Computed values

crystal & symmetry & system & method & remark & result \\
\hline
CuNi$_{12}$RbSb$_{2}$Zn$_{9}$ & Pmm2 & - & r²SCAN & - & elongation of the equilibrium morphology 1.02; flatness of the equilibrium crystal habit 4.31; fraction of the Wulff shape covered by the predominant {hkl} family 68 %; average surface energy of the equilibrium crystal shape 0.65 J/m²; energy of formation for a particle 5 nanometres in size -0.102 eV/atom; Wadell sphericity of the Wulff polyhedron 0.66 \\
AlBiIrNaRu$_{2}$Ti$_{3}$ & I$\bar{4}$m2 & He interstitial & r²SCAN & - & He binding energy (one added atom) -0.09 eV; change in cell volume induced by one extra helium atom 11.0 Å3; total magnetic moment of the cell with one extra He atom relative to the pristine cell 0.10 Bohr magnetons \\
Ge$_{6}$PS$_{26}$Si$_{6}$ & P1 & - & r2SCANh & - & calculated energy band gap 1.52 eV \\
Al$_{2}$Ba$_{6}$O$_{18}$Te$_{3}$ & Immm & - & r²SCAN & - & compression modulus 126 GPa \\
La$_{2}$NNaS$_{2}$ & P$\bar{3}$m1 & - & DD-r2SCANH with spin-orbit coupling & - & calculated energy band gap 2.56 eV \\
antimony(III) azide(212) surface & P$\bar{1}$ & - & r2SCAN+rVV10 & - & surface energy σ 0.22 J/m² \\
CsMn$_{2}$Se$_{3}$ & Cmcm & - & r2SCAN+rVV10 & - & compression modulus 21 GPa \\
Mn2C & I4/m, #87 & - & r²SCAN & - & net magnetic moment μ 1.84 μ_B/atom \\
Mg2Si2As3P & C2 & (30-1) surface & r²SCAN & - & ionization energy 5.40 eV \\
Co$_{5}$Ge(312) surface & Cmme & - & r²SCAN & - & surface energy σ 1.89 J/m² \\
LiCuCdSiSe2S2 & C2 & - & r2SCAN+rVV10 & - & formation energy -0.78 eV/atom \\
CsPd$_{2}$Sb$_{2}$(105) surface & I4/mmm & - & r2SCAN+rVV10 & perhaps lowered by a distortion & surface energy σ 0.42 J/m² \\